Calculated properties

Within SevenNet-0 (machine-learned potential), Re3Cl8F in C2/m, monoclinic (middle pair) (remark: doubtful: it includes the strain energy of another functional's geometry) is found to have a binding energy E_b of the defect pair (negative for attraction) of 0.193 eV. Sc8Se7N in Fmmm, orthorhombic (dopants on nearby sites) was studied in MACE-MPA-0 (machine-learned potential), where its binding energy E_b of the defect pair (negative for attraction) equals 0.083 eV.